## a single W adatom on Ta(110) with Au in a quarter of its top layer
DFT-PBEsol results
remark: not checked against measurements; the added element's arrangement is assumed
hopping diffusion barrier in the easiest direction: 1.437 eV
barrier for exchange with a surface atom: 1.047 eV

## amorphous InGaO_x (In/Ga = 1/2), In atom (bonded to 6 O; to 5 O without the defect; 3.38 Å from the defect) at interstitial H (charge +1; as a hydroxyl; nearest metals Ga at 2.4 Å, In at 2.6 Å, Ga at 3.1 Å, Ga at 3.2 Å and In at 3.2 Å)
LAK on r2SCAN geometries results
remark: such values missed their lab check, which had only other elements; a learned potential made the glass; includes a lasting rearrangement of the glass
quadrupole coupling C_Q of ¹¹⁵In: -158 MHz

## amorphous In-Ga-Zn oxide (In:Ga:Zn = 3:1:1), H atom (neighbours Zn at 1.64 Å (which has 3 O), In at 1.85 Å (5 O); nearest O at 2.36 and 2.66 Å) at an O vacancy with one H 4.0 Å away (charge -1; as H on metal; the missing O was bonded to 2 In and 2 Zn; the metals nearest to the vacant site are Ga at 1.6 Å, In at 1.6 Å, Zn at 2.1 Å, Ga at 3.2 Å and Zn at 3.4 Å)
HSE06 on r2SCAN geometries results
remark: such values missed their lab check, which had only other elements; a learned potential made the glass; it may ionize in a larger cell; metals trap two of the electrons, and in HSE06 such forms are almost never as stable as charge +1
quadrupole coupling C_Q of ²H: 0.092 MHz
field-gradient asymmetry η: 0.04

## monoclinic HfO2, carbon atom occupying an oxygen lattice site paired with a silicon atom occupying a hafnium lattice site, on the O site with 4 Hf neighbours at a mean 2.20 Å, net spin 0 μB at charge 0 and 1 μB at charge -1
HISS results
remark: it has rearranged away from the named sites; one charge is never the lowest (negative U)
mass-weighted displacement ΔQ between the charge states (0/-1): 4.52 amu^½ Å
largest displacement of an atom between the charge states (0/-1): 0.69 Å

## wurtzite BeO (P63mc), interstitial Au
DD-RSH-CAM results
distance from the Au atom to its nearest neighbour, O (charge +4): 1.93 Å
distance from the Au atom to its nearest neighbour, O (charge +3): 1.84 Å
distance from the Au atom to its nearest neighbour, O (charge +2): 1.90 Å
distance from the Au atom to its nearest neighbour, O (charge +1): 1.86 Å

## hafnon (HfSiO4), lanthanum atom occupying a hafnium lattice site paired with a phosphorus atom occupying a silicon lattice site, charge +1, spin 1/2, about C2v symmetry, nucleus: La with 8 O at 2.29 to 2.49 Å, part of the defect, 2.43 Å from the atom with the most spin
DFT-HSE06 results
net spin on the atom (in its Voronoi cell): 0.028 electrons
net s spin on the atom (in its PAW sphere): 0.003 electrons
net p spin on the atom (in its PAW sphere): 0.041 electrons
net d spin on the atom (in its PAW sphere): -0.013 electrons

## amorphous In-Ga-Zn oxide (In:Ga:Zn = 2:3:1), Ga atom (bonded to 5 O; 3.75 Å from the defect) at an O vacancy (charge 0; the missing O was bonded to 2 In, 1 Ga and 1 Zn; nearest metals Zn at 1.4 Å, In at 1.8 Å, In at 2.3 Å, Ga at 2.7 Å and Ga at 3.8 Å)
LAK on r2SCAN geometries results
remark: such values missed their lab check; a learned potential made the glass
quadrupole coupling C_Q of ⁷¹Ga: -12.3 MHz

## TiSi (Pnma), antisite disorder, long-range order parameter 0.75, where 1 is ordered and 0 random, begun with parallel moments, atoms at rest, averaged over directions, two spin channels in parallel
LDA + Kubo-Greenwood on PBEsol geometries results
remark: not checked against measurements; spin mixing could raise it; may be somewhat high, as the method gives the perfect crystal a resistivity too; the host has few or slow carriers, so it may be off severalfold; the lattice partly rebuilt itself on relaxing; a cell changed shape, which a film might not allow; relaxed without spin
residual resistivity: 185 μΩ cm

## protolysis of Sn(N(CH3)2)4 by CH3OH in the gas phase, giving Sn(N(CH3)2)3(CH3O) and HN(CH3)2
transition-state theory with Eckart tunneling on ωB97M-V//ωB97X-D3(BJ) results
remark: this method missed its lab check on rates; overstated, as the saddle lies below the reactants
log10 of the reaction probability per collision (100 °C, high-pressure limit): -4.6
log10 of the reaction probability per collision (200 °C, high-pressure limit): -4.7
log10 of the reaction probability per collision (300 °C, high-pressure limit): -4.7
log10 of the reaction probability per collision (400 °C, high-pressure limit): -4.7

## reaction Hf(CH3)2Cp2(g) + SiH4(g) → HfSi(s) + 2 CpH(g) + 1/2 C2H4(g) + H2(g) + CH4(g)
r2SCAN+rVV10//rev-vdW-DF2 results
remark: this method missed its lab check, putting depositions too far uphill
electronic reaction energy: 0.69 eV
reaction free energy with each gas at 1 bar (200 °C): -0.86 eV
reaction free energy with each gas at 1 bar (300 °C): -1.19 eV
reaction free energy with each gas at 1 bar (400 °C): -1.51 eV

## reaction HI* → H* + I* on Ru/Si-terminated CsCl-type RuSi(110) precovered with 5.1 I per nm², 0.97 nm² cell
r2SCAN+rVV10//rev-vdW-DF2 results
remark: not checked against measurements; the layer rearranges into a higher form than its reference, and a lower one may exist
reaction energy (each species adsorbed separately): -0.20 eV

## non-crystalline Ga2O3, O atom (bonded to 3 Ga; 2.78 Å from the defect) at an O vacancy (charge +2; the missing O was bonded to 3 Ga; nearest metals Ga at 1.6 Å, Ga at 2.5 Å, Ga at 2.7 Å, Ga at 3.2 Å and Ga at 3.3 Å)
DFT-r2SCAN results
remark: not checked against measurements; a learned potential made the glass; without the cell's charged background, about 0.2 eV higher per unit of positive charge; with the core hole its sign may differ
initial-state O 1s binding-energy shift (relative to its element's mean in the defect-free film): 0.48 eV
initial-state O 1s binding-energy shift (relative to the same atom without the defect): -0.13 eV

## gaseous Si(vinyl)Cl, name: chloro(vinyl)silicon
G0W0@ωB97X-D3(BJ)//ωB97X-D3(BJ) results
remark: not checked against measurements
binding energy of occupied level 10 (counted from the highest, with levels of like energy grouped): 24.8 eV
binding energy of occupied level 11 (counted from the highest, with levels of like energy grouped): 25.1 eV

## wurtzite ZnO (P63mc), Pd on Zn's site, charge -1, spin 1/2, about Cs symmetry, nucleus: O with 4 Zn at 1.98 to 1.99 Å, 3.09 Å from the atom with the most spin
r2SCAN on HSE06 geometries results
quadrupole coupling eQVzz/h of ¹⁷O: 0.55 MHz
net spin on the atom (in its Voronoi cell): 0.026 electrons

## lone Nb ad-atom on Ru(10-10)
DFT-PBEsol results
distance to the nearest Ru atom (at the easiest hop's saddle): 2.28 Å
height above the clean surface's outermost atom (at the easiest hop's saddle): 1.42 Å
Bader charge (at the easiest hop's saddle): 0.85 e
magnitude of its Hirshfeld spin moment (at the easiest hop's saddle): 0.00 μB

## decomposition step of surface-bound cyclic C(CH2CH3)CH2CH2CH2CH2 to cyclic C(CH2CH3)CH2CH2CH2CH plus adsorbed H on Ir(100)
r2SCAN+rVV10//rev-vdW-DF2 results
remark: the same calculation in rev-vdW-DF2 missed its lab check
activation barrier from the adsorbed reactant: 0.17 eV